Simulation summary

We ran r²SCAN on gittinsite (CaO₇Si₂Zr) and found that its index of refraction (polarization at polar angle 17° from z, azimuth 180° from x) is 1.753, its nb is 1.790 and its index of refraction (polarization at polar angle 73° from z, azimuth 0° from x) is 1.799. As measured, it has a refractive index of 1.736 (gittinsite, at 589 nm).

When α-rhombohedral B is calculated with r²SCAN, the ΔHf is 0.00 eV per atom. Measurements on B (amorphous) find a formation enthalpy of 3.8 kJ/mol (298 K).

When n-type conduction in triclinic O₄SSn [#2] is calculated with r2SCAN+SOC, the Seebeck coefficient at room temperature and a carrier concentration of 1e+18 cm⁻³ is -521 uV/K, the Seebeck coefficient at room temperature and a carrier concentration of 1e+19 cm⁻³ is -325 uV/K, the Seebeck coefficient at room temperature and a carrier concentration of 1e+20 cm⁻³ is -148 uV/K and the Seebeck coefficient at room temperature and a carrier concentration of 1e+21 cm⁻³ is -54 uV/K.

When rhombohedral LaSbSrTe [#160] is calculated with r2SCAN and r2SCAN+rVV10, the ordinary refractive index is 3.075 and the n (E ∥ c) is 2.864.

We ran HSE06+SOC on n-type conduction in phase III Na₂O₄S and found that its Seebeck coefficient at 600 K and a carrier concentration of 1e+18 cm⁻³ is -499 uV/K, its Seebeck coefficient at 600 K and a carrier concentration of 1e+19 cm⁻³ is -304 uV/K and its Seebeck coefficient at 600 K and a carrier concentration of 1e+20 cm⁻³ is -128 uV/K.

When pyrite-type P₂Pt [#205] is calculated with r2SCAN+SOC, the intrinsic thermopower at 600 K is 662 uV/K and the intrinsic thermopower at 900 K is 516 uV/K.

We ran HSE06+SOC on holes in monoclinic Bi₃CuS₅ [#12] and found that its Seebeck coefficient at room temperature and a carrier concentration of 1e+18 cm⁻³ is 444 uV/K, its Seebeck coefficient at room temperature and a carrier concentration of 1e+19 cm⁻³ is 248 uV/K, its Seebeck coefficient at room temperature and a carrier concentration of 1e+20 cm⁻³ is 79 uV/K and its Seebeck coefficient at room temperature and a carrier concentration of 1e+21 cm⁻³ is 52 uV/K.

When orthorhombic PdScZn [#63] is calculated with r²SCAN, the ΔHf is -0.74 eV per atom.